| Compound | Space group | Theory | Remark | Energy relative to the trigonal prismatic (2H) structure [meV/atom] |
|---|---|---|---|---|
| NbSe2 | Pa-3 | LDA (VWN) | doubtful: it includes the strain energy of another functional's geometry | 438.4 |